Simulation summary

NaBi4Cu3W8O32 (P-1), (100) surface by DFT-r2SCAN (remark: perhaps lowered by a distortion) => surface energy 0.46 J/m2
Rb2NiO2 (I4/mmm), (211) surface by DFT-r2SCAN => surface energy 0.28 J/m2
(100) tetragonal Sr₃Si₂ surface (P4₃2₁2) by DFT-r2SCAN => surface energy 0.74 J/m2
La2GaN3 (C2/c), (10-1) surface by DFT-r2SCAN => surface energy 1.07 J/m2
(0001) trigonal La₂SbCl₂ surface (P-3m1) by r2SCAN+rVV10 => surface energy 0.22 J/m2
(201) monoclinic Zn₂Sn₂As₃N surface (C2) by DFT-r2SCAN => surface energy 0.71 J/m2
(012) triclinic Fe₈AuSe₁₅ surface (P1) by DFT-r2SCAN => surface energy 0.38 J/m2
Mo4Co2C (Fd-3m), (100) surface by DFT-r2SCAN => surface energy 3.32 J/m2
(20-21) hexagonal Pd₄PbSb₃ surface (P-6m2) by DFT-r2SCAN => surface energy 0.83 J/m2
(113) tetragonal VNi₆Ge surface (P4/mmm) by DFT-r2SCAN => surface energy 2.18 J/m2
(100) cubic ordered Mg₀.₂₅Cd₀.₇₅Te surface (P-43m) by DFT-r2SCAN => surface energy 0.36 J/m2
(117) orthorhombic W₂Mo surface (Fmmm) by DFT-r2SCAN => surface energy 3.56 J/m2